r2SCAN+rVV10 predicts that SiH2I2 on (2×1) Si0.5Ge0.5(100) with the dimer dangling bonds saturated by chlorine, one Cl per dimer atom (0.82 intact molecules per nm²) (remark: one random arrangement of the alloy; at best metastable, as a reacted form is lower in r2SCAN+rVV10) has a min. nonbonded d(I···Cl), I in adsorbate, Cl in surface of 3.83 angstrom, a largest change in I–Si bond distance upon adsorption of 0.008 angstrom and a largest change in Si–H bond distance upon adsorption of 0.001 angstrom.